First-principles data

r2SCAN with HSE06 band edges predicts that PtTi on top of amorphous Al2O3 (remark: a learned potential made the glass; doubtful) has a hole Schottky barrier of 4.389 eV. r2SCAN+rVV10 gives tetragonal Nb4O5(100) on a hexagonal MnAs(10-10) substrate a W_sep of 2.45 J/m^2, a shortest film–substrate distance of 2.16 Å and an interfacial contact potential of -0.88 eV. DFT (r2SCAN) gives substitutional In on the Si site at the MoSi2(110)/Si(001) interface (areal density 1.12 × 10¹⁴ cm⁻²) (remark: an idealized interface; this method failed its lab check) an electron Schottky barrier height of 0.60 eV and a hole barrier height of 0.18 eV. r2SCAN+rVV10 gives C15 YPt2(100) on a tetragonal BaWO4(001) substrate (remark: this method failed a lab check: work of separation) a W_sep of 1.40 J/m^2. r2SCAN+rVV10 predicts that bcc W(110) on a cubic SrTiO3(110) substrate has a shortest film–substrate distance of 2.02 Å and a dipole-induced potential shift at the interface of 0.98 eV. r2SCAN+rVV10 predicts that R-3m PtCoO2(0001) on Pnma K2SO4(100) (remark: this method failed a lab check: work of separation) has a W_sep of 0.68 J/m^2. r2SCAN+rVV10 with HSE06 band edges gives tetragonal ZrO2(100) on an orthorhombic ScAlO3(001) substrate a valence band lineup (ZrO2 measured from ScAlO3) of -0.34 eV and a conduction band lineup (ZrO2 measured from ScAlO3) of -1.18 eV. HSE06 + spin-orbit coupling gives Hg0.3125Cd0.6875S0.625Te0.375/ZnTe on GaSb(001) a conduction band lineup (ZnTe measured from Hg0.3125Cd0.6875S0.625Te0.375) of 1.466 eV, a valence band lineup (Hg0.3125Cd0.6875S0.625Te0.375 measured from ZnTe) of -0.326 eV, a computed energy gap of Hg0.3125Cd0.6875S0.625Te0.375 of 0.818 eV and a computed energy gap of ZnTe of 1.959 eV. r2SCAN+rVV10 gives tetragonal TiSb2(110) on a tetragonal BaS3(001) substrate a shortest film–substrate distance of 2.30 Å and a dipole-induced potential shift at the interface of -0.36 eV. r2SCAN+rVV10 predicts that cubic C(100) on a β-Ba2TiO4(10-1) substrate has a shortest film–substrate distance of 1.24 Å. r2SCAN+rVV10 predicts that tetragonal WSi2(001) on a cubic NbO(100) substrate has a W_sep of 4.02 J/m^2, a shortest film–substrate distance of 2.43 Å and an interfacial contact potential of 1.59 eV. DFT (r2SCAN) predicts that largely disordered Ni3Hf on amorphous ZrO2 with 4.5 O/nm² between them (remark: a learned potential made the glass) has a work function of the metal surface exposed by separating the interface of 4.408 eV.